HSE12s gives a (0001) slab of Al3Cr (about 9 Å thick, with Zn for the outermost Al) a total magnetic moment per atom of 1.04 μB per atom.
HSE predicts that the Gd_Y defect in Au3Pt2Y3 [P31m, #157] (1 in 9) has a DOS near EF (about ±0.4 eV) of 0.468 states/eV per atom, a spin polarization ratio near the Fermi energy of 2.01 %, a net μ_spin per cell of 7.308 Bohr magnetons and a largest atomic spin magnetic moment of 7.094 Bohr magnetons.
GGA-PBEsol predicts that a (100)-oriented InNb8 surface [I4/mmm, #139] (14.7 Å film) has a vacuum work function of 3.98 eV.
HSE gives the Va_Sn^{0} defect in RhSnSr [P4/nmm, #129] (24-atom cell, from the pure elements) (remark: doubtful: it includes the strain energy of another functional's geometry) a formation energy of 2.66 eV.
HSE predicts that CoNi6Ge [Amm2] (far pair) (remark: doubtful: it includes the strain energy of another functional's geometry) has a pair interaction energy (negative = attractive) of 0.226 eV.
HISS predicts that a (110)-oriented BaCrF8Sr2 surface [P-1, #2] (3.5 Å film) has an electron affinity of 1.46 eV.
r²SCAN+D3(BJ) gives a freestanding sheet of Se6SnTaZr [Cm, #8] (1 layer) a calculated band gap of 0.00 eV.
HSE gives a (100)-oriented BC2LaY surface [I4mm, #107] (7.5 Å film) an electron affinity of 3.65 eV.
TM gives Mg7N12P4Re [P1, #1] (far pair) (remark: doubtful: it includes the strain energy of another functional's geometry) a pair interaction energy (negative = attractive) of 0.244 eV.
r²SCAN+D3(BJ)-ATM+SOC gives the (110) surface of Ba2SrCa [P4mm] (6.8 Å film) (remark: doubtful) a DOS near EF (about ±0.2 eV) of 1.498 states/eV per atom.
HSE gives a (11-20)-oriented ordered GaP0.5Sb0.5 surface [P3m1, #156] (8.1 Å film) an ionization energy of 5.26 eV.
r²SCAN+SOC gives CNb2 [P-3m1, #164] a DOS near EF (about ±0.4 eV) of 0.434 states/eV per atom.
GGA-PBEsol predicts that Au2O8Sr5 [I4/mmm, #139] (remark: doubtful: two programs disagree under PBEsol) has an E_f of -2.09 eV atom⁻¹.
r²SCAN gives the Pb_Ga defect in Cu7GaSi2 [I4/mmm, #139] (1 in 5) a unit-cell parameter a of 4.019 Å, a cell length c of 16.56 Å, an avg. dopant–NN distance (12 neighbors) of 2.859 Å and a volume change per atom of 1.853 %.
HSE gives the Mg_In defect (site 2 of 2) in Cl6In2NaSc [R3, #146] (1 in 8) a substitution energy E_sub of 0.12 eV.
r²SCAN gives a (100)-oriented Ba2FInO3 surface [P4/nmm, #129] (6.2 Å film) an ionization energy of 4.29 eV.